Simulation summary

Li2CuAsS4 (I-42m)
functional: MACE-MPA-0 (machine-learned potential)
C44: 20.46 GPa
Poisson's ratio (Voigt–Reuss–Hill average): 0.303
longitudinal sound velocity v_l (polycrystalline): 4.619 km s⁻¹
S-wave velocity of the polycrystalline material: 2.457 km s⁻¹
Debye temperature (elastic): 301.4 K

ordered Ga0.2Al0.8N (I4/m), at p = 16 GPa
functional: DD-r2SCANH
theoretical band gap: 6.04 eV